Simulation summary

At the r²SCAN ΔSCF on r²SCAN+rVV10 geometries level, an O atom (bonded to Ru, and to Hf of the surface) of intact adsorbed RuO4 on hydroxylated monoclinic HfO2 (001) facet with 7.6 μ-OH groups per nm² (coverage 0.95 per nm²) (remark: not checked against measurements; less sure, as electrons probably drifted into a level that the hole pulls down) shows an O 1s core-level shift (CLS) from the line of O bound to Ru in gas-phase RuO4 of -2.24 eV and an O 1s core-level shift minus its initial-state part, relative to O bonded to Ru in gas-phase RuO4 of -2.05 eV.